r²SCAN predicts that LiRhGa2 in Fm-3m has a mean voltage of taking out all its Li of 0.83 V and a size of the swelling with its Li of 10.9 %. r2SCAN+U gives LiCo$_2$(PO$_4$)$_2$ in C2 a mean voltage of taking out all its Li of 4.26 V.